Calculated properties

* WC in P-6m2, Br trapped at a vacancy of W, Br next to 6 C and 2 W, including the vacancy's formation, Br taken from Br2 gas, removed W referred to the pure element: RPBE on rescaled r2SCAN geometries (remark: not checked against measurements) solution energy (without zero-point energy) 9.33 eV, solution energy (with zero-point energy from r2SCAN) 9.34 eV
* wurtzite-structure AlN containing 16.7 at.% magnesium and 16.7 at.% titanium relative to total cations, Al₃₂Mg₈Ti₈N₄₈ SQS (one configuration), (0001) film strained biaxially by +1%, homogeneous +P to -P or reverse switching through the layered hexagonal structure: LDA (remark: not checked against measurements) switching barrier 146.4 meV per formula unit, energy of the reversed state relative to the start, with the dopants left in place -2.0 meV per formula unit, spontaneous polarization (half the charge switched along c) 118.3 μC/cm²
* clean Ta(110) surface, C atom (in C8H10O2Ru; bonded to 3 H and C; one of 2 alike) of the adsorbed product of the step Ru(dmbd)(CO)3 → Ru(dmbd)(CO)2* + CO* (dmbd = 2,3-dimethylbutadiene), at a coverage of 0.81/nm²: r2SCAN on r2SCAN+rVV10 geometries (remark: the product may have lower forms) Bader charge of C (ground state) 0.02 e, range of the initial-state C 1s shifts over the like atoms (highest less lowest) 0.15 eV
* interstitial H near the interface of Al2O3 on Ge(001), 6.8 Å into the Ge from interface 2, the lower (001) face of Ge against Al2O3, bonded to 2 Ge at charge +1, bonded to 1 Ge at charge -1: HSE06 (remark: one site in one model; shallow levels aren't counted) stable charge with the Fermi level at the VBM of Ge 1 e, stable charge with the Fermi level at the CBM of Ge -1 e
* reaction Al(iPr-amd)Cl* → Al(iPr-amd)* + Cl* on Al/Cu-terminated θ-CuAl2(101), iPr-amd: N,N'-diisopropylacetamidinate: optB88-vdW//rev-vdW-DF2 (remark: the same calculation in rev-vdW-DF2 missed its lab check; the top lies below the separated reactants or products) activation barrier from the adsorbed reactant 0.29 eV
* amorphous Ga-Zn oxide (Ga:Zn = 2:1), Ga atom (bonded to 5 O; to 4 O without the defect; 3.55 Å from the defect) at an O vacancy holding two H (charge 0; as two H on metals; the missing O was bonded to 2 Ga and 1 Zn; nearest metals Ga at 2.0 Å, Zn at 2.0 Å, Ga at 2.3 Å, Ga at 3.2 Å and Ga at 3.2 Å): r²SCAN (remark: such values missed their lab check; a learned potential made the glass) quadrupole coupling C_Q of ⁷¹Ga -19.7 MHz, field-gradient asymmetry η 0.23
* the gas-phase silylation ZrF4 + Si2Cl6 → Zr(SiCl3)F3 + SiCl3F: PBE0-D3(BJ) on a saddle from the learned potential OrbMol-v2 (remark: not checked against measurements; DFT didn't confirm this saddle) transition-state electronic energy relative to the separated reactants (singlet path) 154.0 kJ/mol
* transfer of one hydrogen atom from CH₃CH₂I* to the surface, leaving CH₂CH₂I*, on Ir(111) initially covered with 1.9 EtCp groups/nm², simulation cell of 1.61 nm² in the surface plane: RPBE//rev-vdW-DF2 (remark: further bonds break past the saddle) activation barrier from the adsorbed reactant 0.47 eV, reverse activation barrier from the separately adsorbed products 0.40 eV